Simulation summary

formula, space group, case, method, first-shell La bond distance (max.) [angstrom], strain perpendicular to the (010) plane [%]
LaAg₂, Imma, +3% biaxial strain in the (010) plane, PBEsol, 3.469, -4.154